Task: estimate the r2SCAN with half a core hole result for an O atom (neighbours Ga at 1.85 Å (which has 4 O), Zn at 1.97 Å (5 O), In at 2.12 Å (5 O)) in InGaZnO$_4$ in the amorphous state (no defects, quench #3, broadening = 1 eV, energy calibrated to expt. ZnO peak) (remark: not checked against measurements; a learned potential made the glass).
Answer: O K-edge absorption intensity at the top of peak 1 of 3 (as a cross section) 1.25 Mb, O K-edge XANES peak height (absolute cross section, 2nd of 3 peaks) 0.81 Mb and peak absorption cross section σ$_{peak}$ at the oxygen K edge (3rd peak out of 3) 0.57 Mb